Computed values

We ran MACE-MPA-0+D3(BJ) (machine-learned potential) on C2N2Se (Cmce, No. 64) and found that its ΔHf is 0.6 eV/atom. We ran PET-OMAD-S (machine-learned potential) on B6P5Sb (Cm, No. 8) and found that its mean atomic volume is 12 A^3/atom. We ran LDA on C6H7NO3 (P21/m) and found that its electron effective mass m* is 2.80 m_e. When Cu4TeSe5 (I4/m, No. 87) is calculated with MACE-MPA-0 (machine-learned potential), the bulk elastic modulus is 76 GPa.